With r2SCAN+rVV10, we obtain for Y_Ti at the 90° head-to-tail (101) DW in tetragonal PbTiO3 (charge: -1, defect position (nonpolar parent cell): (0.5, 0.5, 0.5), domain-wall area per defect: 89 Å²) (remark: not checked against measurements; the periodic cell distorts the wall's potential step; uncorrected for its images' field, which can attract the wall; a lower bound) a largest overall uphill energy for the domain wall to get past the defect, easier of the two directions of 0.171 eV and an overall DW propagation barrier across the defect site (harder direction) of 0.171 eV.

Calculations on Al(Hf) substitutional point defect at the 180° domain wall with (010) wall plane in FE orthorhombic Pca2_1 HfO2 (tetragonal-preserving, in-register wall, -1% biaxial strain normal to the polar direction, q=-1, defect at (0, 0, 0) in non-polar parent coordinates, wall area per defect 53 Å², wall migration with each O confined to its cation tetrahedron) with PBEsol on r2SCAN+rVV10 geometries (remark: not checked against measurements; the wall slides freely from some places; uncorrected for its images' field, which can attract the wall) yield a largest overall uphill energy for the domain wall to get past the defect, easier of the two directions of 0.429 eV and an overall DW propagation barrier across the defect site (harder direction) of 0.429 eV.